Calculated properties

Within r2SCAN+U and HSE06, MgMnTi2O6 (space group R3) (remark: signs depend on the cell's orientation) is found to have a piezoelectric constant d11 of 0.6 pC/N, a piezoelectric constant d14 of -0.7 pC/N, a piezoelectric constant d15 of 0.2 pC/N, a piezoelectric constant d22 of -0.1 pC/N, a piezoelectric constant d31 of -0.1 pC/N and a piezoelectric constant d33 of 1.0 pC/N. Within DFT-r2SCAN, chalcopyrite N2NaP (space group I-42d, #122) (remark: signs depend on the cell's orientation) is found to have a piezoelectric constant d14 of 3.0 pC/N and a piezoelectric constant d36 of 22.6 pC/N. GaN4TaZn2 (space group Pmn2_1, #31) was studied in DFT-r2SCAN (remark: signs depend on the cell's orientation), where its piezoelectric constant d15 equals 1.6 pC/N, its piezoelectric constant d24 equals 4.1 pC/N, its piezoelectric constant d31 equals 1.9 pC/N, its piezoelectric constant d32 equals 2.0 pC/N and its piezoelectric constant d33 equals -4.4 pC/N. Within DFT-r2SCAN, Ba2O8Si3 (space group P2_1, #4) (remark: signs depend on the cell's orientation) is found to have a piezoelectric constant d34 of -0.8 pC/N and a piezoelectric constant d36 of 0.0 pC/N. Within DFT-r2SCAN, O2Sb (space group Pna2_1, #33) (remark: signs depend on the cell's orientation) is found to have a piezoelectric constant d15 of -8.8 pC/N, a piezoelectric constant d24 of 3.7 pC/N, a piezoelectric constant d31 of -0.2 pC/N, a piezoelectric constant d32 of 1.6 pC/N and a piezoelectric constant d33 of 0.5 pC/N. O6RuSrTa (space group P312, #149) was studied in r2SCAN and HSE06 (remark: signs depend on the cell's orientation), where its piezoelectric constant d14 equals 5.0 pC/N and its piezoelectric constant d22 equals -4.2 pC/N. AgHgPS4 (space group Pc, #7) was studied in DFT-r2SCAN (remark: signs depend on the cell's orientation), where its piezoelectric constant d31 equals 0.3 pC/N, its piezoelectric constant d32 equals 3.8 pC/N, its piezoelectric constant d33 equals -1.7 pC/N and its piezoelectric constant d35 equals -12.5 pC/N. In2Se5Sn (space group P1, #1) was studied in r2SCAN+rVV10 and r2SCAN (remark: signs depend on the cell's orientation), where its piezoelectric constant d31 equals -2.9 pC/N, its piezoelectric constant d32 equals 0.0 pC/N, its piezoelectric constant d33 equals 5.3 pC/N, its piezoelectric constant d34 equals 7.5 pC/N, its piezoelectric constant d35 equals 25.0 pC/N and its piezoelectric constant d36 equals 11.9 pC/N. KO12P4Pr (space group P2_1, #4) was studied in DFT-r2SCAN (remark: signs depend on the cell's orientation), where its piezoelectric constant d34 equals -3.0 pC/N and its piezoelectric constant d36 equals -1.3 pC/N. Within DFT-r2SCAN, zinc-blende BeSe (remark: signs depend on the cell's orientation) is found to have a piezoelectric constant d14 of -3.8 pC/N. AlCu2InS2Se2 (space group C2, #5) was studied in DFT-r2SCAN (remark: signs depend on the cell's orientation), where its piezoelectric constant d14 equals 0.1 pC/N, its piezoelectric constant d16 equals -3.3 pC/N, its piezoelectric constant d21 equals -2.4 pC/N, its piezoelectric constant d22 equals 0.1 pC/N, its piezoelectric constant d23 equals 2.3 pC/N and its piezoelectric constant d25 equals 0.5 pC/N. AsMg2P3Si2 (space group C2, #5) was studied in DFT-r2SCAN (remark: signs depend on the cell's orientation), where its piezoelectric constant d14 equals -4.7 pC/N, its piezoelectric constant d16 equals 4.4 pC/N, its piezoelectric constant d21 equals 1.0 pC/N, its piezoelectric constant d22 equals 0.2 pC/N, its piezoelectric constant d23 equals -1.2 pC/N and its piezoelectric constant d25 equals -0.9 pC/N. Within r2SCAN+rVV10 and r2SCAN, Ag2AsBa2P (space group P-6m2, #187) (remark: signs depend on the cell's orientation) is found to have a piezoelectric constant d22 of -0.5 pC/N. Within DFT-r2SCAN, Cu2Se2SiTe2Zn (space group Fmm2, #42) (remark: signs depend on the cell's orientation) is found to have a piezoelectric constant d15 of 2.2 pC/N, a piezoelectric constant d24 of -1.1 pC/N, a piezoelectric constant d31 of 1.2 pC/N, a piezoelectric constant d32 of -1.2 pC/N and a piezoelectric constant d33 of 0.5 pC/N. Ba4BiSbO (space group I4mm) was studied in r2SCAN+rVV10 and r2SCAN (remark: signs depend on the cell's orientation), where its piezoelectric constant d15 equals 7.3 pC/N, its piezoelectric constant d31 equals -3.3 pC/N and its piezoelectric constant d33 equals 13.4 pC/N. tetragonal O3PbV was studied in r2SCAN+U and HSE06 (remark: signs depend on the cell's orientation), where its piezoelectric constant d15 equals 17.5 pC/N, its piezoelectric constant d31 equals -1.7 pC/N and its piezoelectric constant d33 equals 38.9 pC/N. Ba3O3S4V2 (space group P6_3, #173) was studied in r2SCAN and PBEsol+U (remark: signs depend on the cell's orientation), where its piezoelectric constant d14 equals 6.1 pC/N, its piezoelectric constant d15 equals -4.3 pC/N, its piezoelectric constant d31 equals -3.8 pC/N and its piezoelectric constant d33 equals 6.7 pC/N. Within DFT-r2SCAN, Ba2N8Si5 (space group Pmn2_1, #31) (remark: signs depend on the cell's orientation) is found to have a piezoelectric constant d15 of 1.7 pC/N, a piezoelectric constant d24 of 0.6 pC/N, a piezoelectric constant d31 of 0.5 pC/N, a piezoelectric constant d32 of 0.6 pC/N and a piezoelectric constant d33 of -1.0 pC/N. Within r2SCAN and HSE06, BaS3V (space group Cc, #9) (remark: signs depend on the cell's orientation) is found to have a piezoelectric constant d31 of 3.0 pC/N, a piezoelectric constant d32 of 1.6 pC/N, a piezoelectric constant d33 of -4.2 pC/N and a piezoelectric constant d35 of 5.0 pC/N. Cu2O5Sc2 (space group Pna2_1, #33) was studied in r2SCAN and HSE06 (remark: signs depend on the cell's orientation), where its piezoelectric constant d15 equals -0.1 pC/N, its piezoelectric constant d24 equals 0.0 pC/N, its piezoelectric constant d31 equals -0.5 pC/N, its piezoelectric constant d32 equals -0.1 pC/N and its piezoelectric constant d33 equals 0.1 pC/N. Within DFT-r2SCAN, wurtzite BeS (remark: signs depend on the cell's orientation) is found to have a piezoelectric constant d15 of 1.5 pC/N, a piezoelectric constant d31 of 0.6 pC/N and a piezoelectric constant d33 of -1.6 pC/N. AlO3Ti (space group P1, #1) was studied in r2SCAN+U and HSE06 (remark: signs depend on the cell's orientation), where its piezoelectric constant d31 equals -0.4 pC/N, its piezoelectric constant d32 equals 0.3 pC/N, its piezoelectric constant d33 equals 0.4 pC/N, its piezoelectric constant d34 equals 1.5 pC/N, its piezoelectric constant d35 equals -2.7 pC/N and its piezoelectric constant d36 equals 2.0 pC/N. Within r2SCAN and HSE06, CoGeLi2S4 (space group Pc, #7) (remark: signs depend on the cell's orientation) is found to have a piezoelectric constant d31 of -1.0 pC/N, a piezoelectric constant d32 of 1.3 pC/N, a piezoelectric constant d33 of -0.2 pC/N and a piezoelectric constant d35 of 2.2 pC/N. hexagonal GaO3Y (space group P6_3cm, #185) was studied in DFT-r2SCAN (remark: signs depend on the cell's orientation), where its piezoelectric constant d15 equals 0.6 pC/N, its piezoelectric constant d31 equals -0.3 pC/N and its piezoelectric constant d33 equals 0.5 pC/N. Within r2SCAN and HSE06, EuAl3(BO3)4 (space group C2) (remark: signs depend on the cell's orientation) is found to have a piezoelectric constant d34 of -13.4 pC/N and a piezoelectric constant d36 of 0.6 pC/N. O2Si (space group C222_1, #20) was studied in DFT-r2SCAN (remark: signs depend on the cell's orientation), where its piezoelectric constant d14 equals -0.3 pC/N, its piezoelectric constant d25 equals -4.8 pC/N and its piezoelectric constant d36 equals 1.6 pC/N. Al3B4O12Tm (space group R32, #155) was studied in DFT-r2SCAN (remark: signs depend on the cell's orientation), where its piezoelectric constant d11 equals -5.0 pC/N and its piezoelectric constant d14 equals 7.7 pC/N. Within DFT-r2SCAN, Ti2Ni2InBi (space group I-42d) (remark: signs depend on the cell's orientation) is found to have a piezoelectric constant d14 of 14.7 pC/N and a piezoelectric constant d36 of 14.8 pC/N. Within r2SCAN+U+rVV10 and HSE06, MnMoO6Te (space group P2_12_12, #18) (remark: signs depend on the cell's orientation) is found to have a piezoelectric constant d14 of -7.7 pC/N, a piezoelectric constant d25 of -15.2 pC/N and a piezoelectric constant d36 of -2.1 pC/N. AlIn7Sb8 (space group F-43m, #216) was studied in r2SCAN+rVV10 and r2SCAN (remark: signs depend on the cell's orientation), where its piezoelectric constant d14 equals 4.3 pC/N. Within DFT-r2SCAN, Ag3P11 (space group Cm, #8) (remark: signs depend on the cell's orientation) is found to have a piezoelectric constant d11 of 0.1 pC/N, a piezoelectric constant d12 of 0.2 pC/N, a piezoelectric constant d13 of -0.1 pC/N, a piezoelectric constant d15 of -3.5 pC/N, a piezoelectric constant d24 of 2.1 pC/N and a piezoelectric constant d26 of 0.4 pC/N. CaHNaO4Si (space group P2_1, #4) was studied in DFT-r2SCAN (remark: signs depend on the cell's orientation), where its piezoelectric constant d14 equals 0.9 pC/N, its piezoelectric constant d16 equals -0.1 pC/N, its piezoelectric constant d21 equals 0.8 pC/N, its piezoelectric constant d22 equals -0.3 pC/N, its piezoelectric constant d23 equals 0.3 pC/N and its piezoelectric constant d25 equals 1.1 pC/N.